Simulation summary

HSE12 gives MgLaY (space group I4mm) a volume of 31.9 Å³/atom.
hybrid DFT (HSE06) predicts that Tl3In2Cl2Br3 (space group Cm) ((001) in-plane biaxial strain of -1.2%) (remark: without LO-TO splitting) has a top optical phonon of 120 cm-1.
PET-OMat-S (machine-learned potential) predicts that Mo3VSi4 (space group Pmmm) has a volume of 14.1 Å³/atom.
hybrid DFT (HSE06) gives YScIn2N4 (space group R3m) (-2% uniaxial strain parallel to [0001]) a calculated smallest direct gap of 2.616 eV.
DFT (PBEsol) gives MgAl2Se4 (space group P-42m) a shear modulus (Hill average) of 19.15 GPa, a Young's modulus (Hill average) of 49.71 GPa, an elastic constant C11 of 61.17 GPa, an elastic constant C12 of 45.63 GPa and an elastic constant C13 of 27.29 GPa.
PET-MAD-S 1.6+D3(BJ) (machine-learned potential) predicts that Al3B2As5 (space group Imm2) has a volume of 18.7 Å³/atom.
hybrid DFT (HSE06) gives ordered Mg0.25Hg0.75S (space group C2/m) a lowest optical phonon at the zone centre (negative if imaginary) of -98.63 cm⁻¹.
HSE06+D3(BJ) predicts that ordered W0.5Mo0.5S1.5Se0.5 (space group P3m1) has a calculated smallest direct gap of 1.453 eV.
HSE12 predicts that Ag2TeBr6 (space group R-3) has a calculated band gap of 3.17 eV.
rSCAN gives RaNiBr6 (space group R-3m) a density of states within about 0.2 eV of the Fermi level of 0.373 states/eV per atom.
DFT (r2SCAN) gives LiGaSnS4 (space group I-4) a mean electron mass of 0.42 m_e.
hybrid DFT (HSE06) gives Zr3SiSe (space group Cmcm) ((001) in-plane biaxial strain of +2.4%) a density of states within about 0.2 eV of the Fermi level of 0.349 states/eV per atom, an energy relative to the unstrained cell of 12.16 meV/atom and a mean in-plane stress, positive in tension of 3.694 GPa.
HISS predicts that SnSi5 (space group I-4m2) has a calculated band gap of 1.08 eV.
DFT (r2SCAN) predicts that Cs2PbZnF6 (space group Fm-3m) (lattice fixed to that of Rb2PbZnF6) (remark: without LO-TO splitting) has a top optical phonon of 488 cm-1.
WC gives Li3YP2 (space group P-3m1) an energy of formation of -1.05 eV/atom.
PBEsol+D3(BJ) gives Ga2AlNP2 (space group I-4m2) (-3% uniaxial strain parallel to [001]) a volume of 16.4 Å³/atom.